HBr* dissociation into Br* and H* on N-covered Mo(110) (8.0 N atoms nm⁻²), 1.12 nm² cell by harmonic transition-state theory on rev-vdW-DF2 (remark: this method missed its lab check on clean surfaces' barriers; the layer rearranges into a higher form than its reference, and a lower one may exist; the barrier may be far too high, as the top wasn't joined to the reactant; any barrier to entering the layer is left out; no saddle, as the path falls straight to the products) -> log10 of the reactive uptake coefficient at 300 °C, excluding site blocking by the layer -3.1